Calculated properties

the reaction MoF6(g) + 3 chd(g) → Mo(s) + 3 C6H6(g) + 6 HF(g), chd: 1,3-cyclohexadiene by ωB97M(2) with measured sublimation enthalpies (remark: the same calculation in ωB97M-V missed its lab check) => reaction enthalpy at 298 K -0.98 eV
reaction Ru(PhEt)(chd)(g) + 2 H2(g) → Ru(s) + C6H6(g) + 4 C2H4(g), PhEt: ethylbenzene, chd: 1,3-cyclohexadiene by CCSD(T) with measured sublimation enthalpies => reaction enthalpy at 298 K 1.06 eV
reaction Ir(MeCp)(cod)(g) + 5 HCHO(g) → Ir(s) + 19/6 cyclo[C(CH2)CHCHCHCH](g) + 5 H2O(g), cod: 1,5-cyclooctadiene by CCSD(T) with measured sublimation enthalpies => reaction enthalpy at 298 K -1.33 eV
reaction Rh(EtCp)(chd)(g) + 57/2 N2O(g) → Rh(s) + 13 CO2(g) + 6 H2(g) + 57/2 N2(g) + 5/2 H2O(g), chd: 1,3-cyclohexadiene by ωB97M(2) with measured sublimation enthalpies (remark: the same calculation in ωB97M-V missed its lab check) => reaction enthalpy at 298 K -85.02 eV